{"compound": "amorphous In-Ga-Zn oxide (In:Ga:Zn = 3:1:1)", "system": "O atom (bonded to 1 In, 1 Ga and 2 Zn; 3.08 Å from the defect) at interstitial H (charge -1; as a hydroxyl; nearest metals Zn at 2.3 Å, Zn at 2.5 Å, In at 2.5 Å, In at 2.8 Å and Ga at 3.0 Å)", "method": "r²SCAN", "remark": "not checked against measurements; a learned potential made the glass; metals trap two of the electrons, and in HSE06 such forms are almost never as stable as charge +1; includes a lasting rearrangement of the glass; without the cell's charged background, about 0.2 eV higher per unit of positive charge; with the core hole its sign may differ", "initial-state oxygen 1s core-electron binding energy minus its mean value in the film without defects [eV]": 0.76, "initial-state O 1s core-level binding energy shift relative to the same atom in the defect-free structure [eV]": -0.06}
{"compound": "pristine (001) facet of m-HfO2", "system": "surface O atom (bonded to 2 Hf, and to Mo of the adsorbate; 0.1 Å above the adsorbate-free surface's top heavy atom) beside intact adsorbed MoO2Cl2, surface coverage 0.95 nm⁻²", "method": "HSE06 ΔSCF on r²SCAN+rVV10 geometries", "remark": "its lab check passed, but had no case like this; the surface is metastable, as it has a lower form; partly dissociated, with a bond stretched by over 18%; at best metastable, as a reacted form is lower; a bond of the surface opens", "O 1s core-level binding energy (CLBE, from the surface's pre-adsorption vacuum level, aligned to one measured peak) [eV]": 535.91, "XPS chemical shift of O 1s from the substrate component [eV]": -0.13}
{"compound": "amorphous In-Ga-Zn-O (In:Ga:Zn = 1:3:2)", "system": "O atom (bonded to 1 In, 1 Ga and 1 Zn; 2.77 Å from the defect) at an O vacancy holding two H (charge +2; as one H on metal and a hydroxyl; the missing O was bonded to 2 Ga and 1 Zn; nearest metals Ga at 1.7 Å, Zn at 1.9 Å, Ga at 2.5 Å, Ga at 3.1 Å and In at 3.5 Å)", "method": "r²SCAN", "remark": "such values missed their lab check; a learned potential made the glass", "NQCC C_Q for ¹⁷O [MHz]": 3.71, "asymmetry parameter of the nuclear quadrupole interaction": 0.41}
{"compound": "ZrO2 (polar orthorhombic, Pca2_1) co-doped with Gd on 6.25% and Ce on 3.12% of cation sites, with charge-compensating vacancies on 1.56% of the O sublattice", "system": "stress-free, Zr29Gd2CeO63 SQS supercell, one configuration", "method": "r²SCAN+rVV10", "cell volume per cation [Å3]": 34.55, "mean displacement of the anions along the polar axis from the cubic fluorite positions [angstrom]": 0.257}
{"compound": "amorphous Si3N4 with 4.3 NH2 and 4.3 NH per nm²", "system": "reaction NH2* + EtSH → SEt* + NH3 (EtSH = ethanethiol), 1.16 nm² cell, gas at 10 Pa", "method": "transition-state theory on optB88-vdW//r²SCAN+rVV10", "remark": "r2SCAN+rVV10 missed its lab check on sticking probabilities; its edge-sharing tetrahedra may be unusually reactive; one patch of a glass that a learned potential made; the slab has a lower form", "k_B T² d ln k/dT for the reaction from the adsorbed state at 250 °C [eV]": 1.14, "base-10 logarithm of the unimolecular rate constant from the adsorbed state in s⁻¹ at 250 °C": 0.8, "common logarithm of the rate coefficient for the reverse process (per second) at 250 °C": 0.5, "log10 of the reaction probability at 250 °C": -9.6}
{"compound": "the gas-phase dissociative ionization e⁻ + In(PH3) → In⁺ + PH3 + 2 e⁻", "method": "B2GP-PLYP-D3(BJ)//ωB97X-D3(BJ)", "remark": "not checked against measurements", "E_th (thermochemical, 0 K) [eV]": 5.87}
{"compound": "bare Ru(0001) surface", "system": "tricarbonyl(trimethylenemethane)ruthenium adsorbed on a full inhibitor layer of aniline (bound by aniline → C6H6N* + ½ H2; 1.9 per nm²), less one molecule per cell,, 1.57 nm² supercell", "method": "r²SCAN+rVV10", "remark": "not checked against measurements", "molecular ΔE_ads (negative for binding) [eV]": -4.01}
{"compound": "isolated Re atom on substrate-free 1H-MoS2 single layer with a same-side S vacancy pair on nearest-neighbour sites of the upper face", "method": "RPBE on r²SCAN+rVV10 geometries", "remark": "the same calculation in r2SCAN+rVV10 missed its lab check; a second code binds it more weakly; a lower state that displaces an atom of the sheet isn't counted", "maximum binding energy over all sites, relative to the free atom (positive = bound) [eV]": 4.15}
{"compound": "pristine (100) surface of TiN", "system": "reaction [C5H9O2]* + MoCl5 → Cl* + [C5H9O2]MoCl4* at a full inhibitor layer of pivalic acid (bound by tBuCOOH → C5H9O2* + ½ H2; 3.9 per nm²), 1.78 nm² supercell, gas pressure 10 Pa", "method": "transition-state theory on r²SCAN+rVV10", "remark": "not checked against measurements; each molecule is taken to wait as the bound ion; from a constrained structure, not a true saddle; the adsorbed precursor is ionized, so this holds only at about one per cell; the reference layer relaxed to a lower form; with estimated vibrations", "log₁₀ of the Arrhenius prefactor for the surface reaction starting from the adsorbed state, in s⁻¹, at 400 °C": 10.8, "base-10 logarithm of the unimolecular rate constant from the adsorbed state in s⁻¹ at 400 °C": -16.0}
{"compound": "a single Ag adatom on bare InP(110)", "system": "unreacted with the surface", "method": "HSE06+D3(BJ)//r²SCAN+rVV10", "remark": "the same calculation in r2SCAN+rVV10 missed its lab check", "adsorption energy relative to the isolated gas-phase atom (positive = exothermic) [eV]": 1.78}
{"compound": "gas-phase dissociative ionization e⁻ + Co(acac)2 → Co(acac) + acac⁺ (rearranged) + 2 e⁻", "system": "acac: acetylacetonato", "method": "r²SCAN-D4//ωB97X-D3(BJ)", "remark": "not checked against measurements", "E_th (thermochemical, 0 K) [eV]": 12.94}
{"compound": "an extra Mo atom in amorphous Ga2O3", "system": "mean over cells' lowest sites", "method": "r²SCAN+rVV10 on r²SCAN geometries", "remark": "not checked against measurements; a learned potential made the glass", "trap level E_t − E_v (4+/5+) [eV]": 0.60, "trap level E_t − E_v (3+/4+) [eV]": 1.33}
{"compound": "methylated amorphous SiO2 with 2.8 × 10¹⁴ Si-CH3/cm² and 1.4 × 10¹⁴ OH/cm² (SiOCH model)", "system": "reaction [C4H11O3Si]* + Ru(tmm)(CO)3 → [C4H11O3Si]Ru(tmm)(CO)2* + CO (Ru(tmm)(CO)3 = tricarbonyl(trimethylenemethane)ruthenium) at a full inhibitor layer of butyltrihydroxysilane (bound by Si(nBu)(OH)3 → SiC4H11O3* + H*; 2.8 per nm²), 1.45 nm² supercell", "method": "r²SCAN+rVV10", "remark": "not checked against measurements; an unconfirmed saddle; one patch of a glass that a learned potential made; the slab may have a lower form", "TS energy relative to separated reactants [eV]": 1.29, "activation barrier relative to the adsorbed state [eV]": 1.91}
{"compound": "Y-substituted rutile TiO2 (8-f.u. supercell, 2 Y_Ti, 1 oxygen vacancy)", "system": "lowest-energy ordering identified, epitaxial (110) film strained biaxially by -2%, P1, parent rutile axes with a ≤ b", "method": "r²SCAN+rVV10", "remark": "this method missed its lab check; for one orientation of the dopants; the cell is polar, so this may be a frozen ferroelectric's response; r2SCAN+rVV10 missed a lab check of how strain shifts anatase's soft mode; undoped rutile TiO2 comes out much too soft", "ω_soft (E ∥ a) [1/cm]": 24, "soft TO mode frequency for E ∥ b [1/cm]": 24, "soft-mode frequency ω_s in the c direction [1/cm]": 73, "ratio of the soft-mode dielectric strength to the ionic permittivity along a": 0.20, "b-axis soft-mode contribution normalized to the b-axis ionic dielectric constant": 0.10, "soft-mode share of the c-axis lattice permittivity": 0.13}
{"compound": "3C-SiC", "space_group": "No. 216", "system": "nickel interstitial defect (Ni_i)", "method": "r²SCAN with HSE06 band edges", "remark": "a lower state may be missing; less sure for a partly filled d or f shell; a charge may not be stable", "trap level E_t − E_v (+/2+) [eV]": 0.18, "trap depth E_c − E_t (+/2+) [eV]": 2.05}
{"compound": "Al(N(CH3)2)2(acac) adsorbed on Al-terminated θ-CuAl2(001)", "system": "acac: acetylacetonate", "method": "r²SCAN+rVV10//rev-vdW-DF2", "remark": "the same calculation in rev-vdW-DF2 missed its lab check on binding energies", "Gibbs adsorption energy within the harmonic approximation at 200 °C and 10 Pa [eV]": -1.34, "Gibbs adsorption energy within the harmonic approximation at 300 °C and 10 Pa [eV]": -1.00, "Gibbs adsorption energy within the harmonic approximation at 400 °C and 10 Pa [eV]": -0.65}
{"compound": "the gas-phase dissociation MeOH → CH2OH + H", "system": "parent molecule: methanol", "method": "ωB97M-V//ωB97X-D3(BJ)", "remark": "not checked against measurements", "BDE(0 K) [eV]": 4.04}
{"compound": "bare Ge(100) slab with buckled Ge–Ge dimers in p(2×2) periodicity", "system": "reaction GeCl4 → GeCl3* + Cl*, 1.28 nm² supercell", "method": "optB88-vdW//r²SCAN+rVV10", "remark": "not checked against measurements", "final-state energy with products adsorbed, relative to reactants at infinite separation [eV]": -2.46}
{"compound": "the gas-phase dissociative ionization e⁻ + AsCl2(NEtMe) → AsCl2⁺ + NEtMe + 2 e⁻", "method": "PBE0-D3(BJ)//ωB97X-D3(BJ)", "remark": "not checked against measurements", "E_th (thermochemical, 0 K) [eV]": 11.11}
{"compound": "isolated neutral Li–Zr atom pair", "system": "unrestricted formalism, lowest electronic state obtained", "method": "scalar-relativistic LDA", "remark": "unlike r2SCAN's", "net number of unpaired electrons at 0.35 Å": 1, "net number of unpaired electrons at 1.6 Å": 1, "net number of unpaired electrons at 1.8 Å": 3, "net number of unpaired electrons at 2 Å": 3}
{"compound": "Be-substituted rocksalt MgO (4 Be_Mg per 16-f.u. cell)", "system": "lowest arrangement found, stress-free, space group Pmn21, pseudocubic axes a ≤ b ≤ c", "method": "r²SCAN+rVV10", "remark": "not checked against measurements", "length of lattice vector a [angstrom]": 4.167, "b lattice parameter [angstrom]": 4.167, "unit-cell dimension c [angstrom]": 4.168, "unit-cell volume per formula unit (V/Z) [Å3]": 18.10, "maximum lattice angle deviation from 90° [deg]": 0.6}
{"compound": "cation-codoped polar orthorhombic ZrO2 containing In (3.12% of cation sites) and Ta (3.12% of cation sites)", "system": "stress-free, Zr30InTaO64 SQS supercell, one configuration", "method": "r²SCAN", "remark": "not checked against measurements", "average high-frequency dielectric constant ε_∞": 5.04}
{"compound": "reaction IrH(PF3)4(g) + 1/2 N2H4(g) → Ir(s) + 4 PF3(g) + NH3(g)", "method": "RPBE//rev-vdW-DF2", "remark": "this method missed its lab check, putting depositions too far uphill", "ΔE_el for the reaction [eV]": 0.72, "Gibbs free energy of reaction at 200 °C and 1 bar partial pressure of each gas [eV]": -2.15, "Gibbs free energy of reaction at 300 °C and 1 bar partial pressure of each gas [eV]": -2.70, "Gibbs free energy of reaction at 400 °C and 1 bar partial pressure of each gas [eV]": -3.24}
{"compound": "free-standing (110) slab of cubic (Fm-3m) ZrO2 with 12 cation layers", "system": "no adsorbates, symmetry imposed", "method": "one-shot HSE06 on r²SCAN+rVV10 orbitals and geometries", "remark": "not checked against measurements; keeps its phase only while its symmetry is held", "surface energy γ (mean of both faces) [J m-2]": 1.42, "energy above the bulk monoclinic (P21/c) polymorph [meV per cation]": 444.0}
{"compound": "parallel-stacked bilayer InSe switched from AbbA BccB to AbbA CaaC by interlayer sliding", "system": "anion sites in capitals, lowest plane first, at a biaxial strain of -4%", "method": "LDA", "remark": "not checked against measurements", "FK-model line energy of a shear stacking boundary [eV/nm]": 0.628, "E_DW (tensile wall, FK model) [eV/nm]": 1.108, "tensile domain wall width (Frenkel-Kontorova model) [nm]": 6.65}
{"compound": "F atom occupying the N lattice site of a freestanding h-BN single layer", "method": "dielectric-dependent range-separated hybrid r²SCAN", "remark": "such values missed their lab check", "trap level E_t − E_v (+/2+) [eV]": 1.18, "ε(+2/+1) − E_vac [eV]": -6.67, "trap level E_t − E_v (0/+) [eV]": 1.31, "ε(+1/0) − E_vac [eV]": -6.54, "trap level E_t − E_v (-/0) [eV]": 6.73, "ε(0/-1) − E_vac [eV]": -1.11}
{"compound": "gaseous SiMe2I2⁺", "system": "doublet, rearranged, cation of: diiododimethylsilane", "method": "ωB97X-D3(BJ)", "zero-point vibrational energy [eV]": 2.082}
{"compound": "hydroxylated anatase TiO2(001), OH_t density = 4.7 nm⁻² (t = terminal)", "system": "reaction O-Ti(OiPr)3* + H2O → O-Ti(OH)(OiPr)2* + iPrOH (co-reactant's ligand exchange; following O-H* + Ti(OiPr)4 → O-Ti(OiPr)3* + iPrOH; the grafted Ti is bonded to one O and one OH of the surface), 1.28 nm² surface cell", "method": "HSE06-D3(BJ)//r²SCAN+rVV10", "remark": "not checked against measurements", "adsorption energy before reaction (negative if bound) [eV]": -0.59, "reaction energy for the lowest-energy site found, between separated reactants and separated products [eV]": 0.12}
{"compound": "Al2O3", "space_group": "No. 167", "system": "corundum structure, under hydrostatic tension", "method": "r²SCAN", "lowest acoustic tensor eigenvalue ρv² at 6% average linear strain [GPa]": 47.7, "lowest acoustic tensor eigenvalue ρv² at 8% average linear strain [GPa]": 20.2}
{"compound": "bcc Mo(111) roughened by 0.5 monolayer of its own atoms on random lattice sites", "system": "average of 2 samples, 155 Å² surface supercell", "method": "PBEsol + Boltzmann transport", "remark": "the same calculation in r2SCAN missed its lab check", "diffusivity of surface scattering, 1 - p (0 if perfectly specular)": 0.854, "surface-scattering contribution to the resistivity–thickness product per surface, thick-film limit [μΩ cm nm]": 9.61}
{"compound": "gas-phase reaction SiHMe(OEt)2 + HF → SiMeF(OEt)2 + H2", "method": "PBE0-D3(BJ)", "remark": "not checked against measurements; the barrier from the reactants' complex may be much higher", "ΔH‡ (298 K), one step, relative to separated reactants [kJ/mol]": 90.6, "ΔS_act at 298 K, 1 bar (one step, reactants at infinite separation) [J/(mol K)]": -153}
{"compound": "Au adatom on a free-standing GaSe monolayer containing a single top-layer Se vacancy", "system": "relaxed adsorption geometry, approach from above, periodic sheet of 63 atoms", "method": "HSE06+rVV10 on r²SCAN+rVV10 geometries", "HOMO energy relative to the vacuum level on the atom's side [eV]": -4.64, "lowest unoccupied molecular orbital (LUMO) energy with respect to the vacuum on the atom's side of the sheet [eV]": -3.81}